Computed values

According to r2SCAN+rVV10, the reaction InCl* + F* + HCl(g) → InCl2* + HF(g) at a top In atom (originally bonded to 6 F) on InF3 (01-12) surface (simulation cell with a 1.17 nm² cross-section parallel to the surface) (remark: not checked against measurements; a state may be metastable) has a reaction energy of the ligand's uptake of 0.02 eV.
According to r2SCAN+rVV10, the reaction AlBr2* + F* + HBr(g) → AlBr3* + HF(g) at a top Al atom (originally bonded to 2 O and 2 F) on amorphous Al2O3 with 7.2 F per nm² (1.11 nm² cell) (remark: not checked against measurements; a state may be metastable; one patch of a glass that a learned potential made; the surface is metastable, as it has a lower form) has a reaction energy of the ligand's uptake of 1.46 eV.
According to r2SCAN+rVV10, the reaction Ni* + PMe3(g) → Ni(PMe3)* at a top Ni atom (originally bonded to 5 Cl) on NiCl2 (10-14) surface (simulation cell with a 1.44 nm² cross-section parallel to the surface) (remark: not checked against measurements) has a reaction energy of the ligand's uptake of -1.64 eV.
According to ωB97M-V//r2SCAN+rVV10, the reaction AlI2* + F* + HI(g) → AlI3* + HF(g) at the added Al atom (originally bonded to 5 F) on α-AlF3(01-12) with one extra AlF3 formula unit (simulation cell with a 1.92 nm² cross-section parallel to the surface) (remark: not checked against measurements; a state may be metastable) has a reaction energy of the ligand's uptake of 0.57 eV.
According to RPBE//r2SCAN+rVV10, the reaction Zn* + F* + HCOOH(g) → Zn(HCOO)* + HF(g) at a top Zn atom (originally bonded to 5 F) on ZnF2 (110) surface (simulation cell with a 1.65 nm² cross-section parallel to the surface) (remark: not checked against measurements) has a reaction energy of the ligand's uptake of -0.02 eV.
According to RPBE//r2SCAN+rVV10, the reaction Hf(hfac)* + F* + Hhfac(g) → Hf(hfac)2* + HF(g) at a top Hf atom (originally bonded to 6 F) on HfF4 (100) surface (simulation cell with a 1.52 nm² cross-section parallel to the surface) (remark: not checked against measurements; a state may be metastable; crowded by its periodic images) has a reaction energy of the ligand's uptake of 1.44 eV.
At the r2SCAN+rVV10 level, the reaction HfCl3* + F* + SiCl4(g) → HfCl4* + SiFCl3(g) at a top Hf atom (originally bonded to 5 F and 1 O) on am-HfO2 with 6.7 F per nm² of surface (simulation cell with a 1.19 nm² cross-section parallel to the surface) (remark: not checked against measurements; a state may be metastable; one patch of a glass that a learned potential made; the surface is metastable, as it has a lower form) shows a reaction energy of the ligand's uptake of -0.29 eV.
At the ωB97M-V//r2SCAN+rVV10 level, the reaction Zr(OCH3)* + F* + Si(CH3)3(OCH3)(g) → Zr(OCH3)2* + SiF(CH3)3(g) at a top Zr atom (originally bonded to 6 F) on (-111)-oriented β-ZrF4 surface (simulation cell with a 1.80 nm² cross-section parallel to the surface) (remark: not checked against measurements) shows a reaction energy of the ligand's uptake of -0.23 eV.
At the rev-vdW-DF2//r2SCAN+rVV10 level, the reaction Al(NMe2)* + F* + Ga(NMe2)3(g) → Al(NMe2)2* + GaF(NMe2)2(g) at a top Al atom (originally bonded to 4 F and 2 O) on amorphous AlOF (a-AlOF) (reconstructed surface, 1.39 nm² cell) (remark: not checked against measurements; one site of one small amorphous model) shows a reaction energy of the ligand's uptake of 0.07 eV.
At the r2SCAN+rVV10 level, the reaction ZrI* + F* + HI(g) → ZrI2* + HF(g) at a top Zr atom (originally bonded to already come out onto the surface, 6.4 Å from its site, and has 6 F) on F-covered monoclinic ZrO2(-111), 18.0 F atoms/nm² (reconstructed surface, 1.33 nm² cell) (remark: not checked against measurements; a state may be metastable; the surface has many rebuilt forms, and lower ones may exist; the surface is metastable, as it has a lower form) shows a reaction energy of the ligand's uptake of 0.36 eV.
At the ωB97M-V//r2SCAN+rVV10 level, the reaction Ga(Me2amd)* + H(Me2amd)(g) → Ga(Me2amd)2* + H* (on O) (Me2amd = N,N'-dimethylacetamidinate) at a top Ga atom (originally bonded to 3 O) on bare β-Ga2O3(010) (1.37 nm² cell) (remark: not checked against measurements; a state may be metastable; the surface is metastable, as it has a lower form) shows a reaction energy of the ligand's uptake of -2.55 eV.
At the RPBE//r2SCAN+rVV10 level, the reaction Zn* + F* + Zn(C2H5)2(g) → Zn(C2H5)* + ZnF(C2H5)(g) at a top Zn atom (originally bonded to 4 F and 1 O) on fluorinated wurtzite ZnO (10-10) surface with an F coverage of 11.9 nm⁻² (simulation cell with a 1.34 nm² cross-section parallel to the surface) (remark: not checked against measurements; the surface is metastable, as it has a lower form) shows a reaction energy of the ligand's uptake of 0.47 eV.
At the r2SCAN+rVV10 level, the reaction GaI2* + F* + SiI4(g) → GaI3* + SiFI3(g) at a top Ga atom (originally bonded to 5 F) on GaF3(01-12) at its fivefold site (simulation cell with a 2.01 nm² cross-section parallel to the surface) (remark: not checked against measurements; a state may be metastable) shows a reaction energy of the ligand's uptake of 0.29 eV.
At the RPBE//r2SCAN+rVV10 level, the reaction InCl3(py)* + pyridine(g) → InCl3(py)2* (py = pyridine) at a top In atom (originally bonded to 5 O) on (111)-oriented bixbyite In2O3 with a clean surface (simulation cell with a 1.78 nm² cross-section parallel to the surface) (remark: not checked against measurements; a state may be metastable) shows a reaction energy of the ligand's uptake of -0.14 eV.
At the rev-vdW-DF2//r2SCAN+rVV10 level, the reaction La* + F* + H2O(g) → La(OH)* + HF(g) at a top La atom (originally bonded to 9 F) on LaF3 (0001) surface (simulation cell with a 1.33 nm² cross-section parallel to the surface) (remark: not checked against measurements) shows a reaction energy of the ligand's uptake of 0.58 eV.
At the rev-vdW-DF2//r2SCAN+rVV10 level, the reaction Si* + Hhfac(g) → Si(hfac)* + H* (on O) at a top Si atom (originally bonded to 4 O) on amorphous SiO2 with 1.4 free OH per nm² (simulation cell with a 1.45 nm² cross-section parallel to the surface) (remark: not checked against measurements; a state may be metastable; one patch of a glass that a learned potential made; the site is in a strained three-membered ring; the surface is metastable, as it has a lower form) shows a reaction energy of the ligand's uptake of -1.13 eV.
According to rev-vdW-DF2//r2SCAN+rVV10, the reaction Cr* + HCOOH(g) → Cr(HCOO)* + H* (on O) at a top Cr atom (originally bonded to 5 O) on bare Cr2O3(01-12) (1.32 nm² cell) (remark: not checked against measurements) has a reaction energy of the ligand's uptake of -2.19 eV.
At the rev-vdW-DF2//r2SCAN+rVV10 level, the reaction Zn* + Cl* + Hacac(g) → Zn(acac)* + HCl(g) at a top Zn atom (originally bonded to 4 Cl) on δ-ZnCl2(100) surface (simulation cell with a 1.82 nm² cross-section parallel to the surface) (remark: not checked against measurements) shows a reaction energy of the ligand's uptake of 0.43 eV.
According to HSE06-D3(BJ)//r2SCAN+rVV10, the reaction Sc(acac)* + F* + Hacac(g) → Sc(acac)2* + HF(g) at a top Sc atom (originally bonded to 6 F) on six-coordinated surface site of ScF3(100) (simulation cell with a 1.62 nm² cross-section parallel to the surface) (remark: not checked against measurements; a state may be metastable; crowded by its periodic images) has a reaction energy of the ligand's uptake of 0.14 eV.
At the RPBE//r2SCAN+rVV10 level, the reaction Sn* + F* + SiI4(g) → SnI* + SiFI3(g) at a top Sn atom (originally bonded to 6 F) on SnF4(001) (1.65 nm² cell) (remark: not checked against measurements) shows a reaction energy of the ligand's uptake of -0.96 eV.
At the RPBE//r2SCAN+rVV10 level, the reaction Hf* + CO(g) → Hf(CO)* at a top Hf atom (originally bonded to 6 F) on amorphous HfF4 (a-HfF4) (simulation cell with a 1.39 nm² cross-section parallel to the surface) (remark: not checked against measurements; one site of one small amorphous model) shows a reaction energy of the ligand's uptake of 0.01 eV.
At the HSE06-D3(BJ)//r2SCAN+rVV10 level, the reaction Sr(Me2amd)* + F* + H(Me2amd)(g) → Sr(Me2amd)2* + HF(g) (Me2amd = N,N'-dimethylacetamidinate) at a top Sr atom (originally bonded to 7 F) on SrF2 (111) surface (simulation cell with a 1.29 nm² cross-section parallel to the surface) (remark: not checked against measurements) shows a reaction energy of the ligand's uptake of 1.11 eV.